Task: estimate the rVV10 result for NaSnBr3 (Cmc21) (+1.5% biaxial strain in the (010) plane).
Answer: E_strained − E_unstrained 1.094 meV atom⁻¹ and mean in-plane stress (negative in compression) 0.355 GPa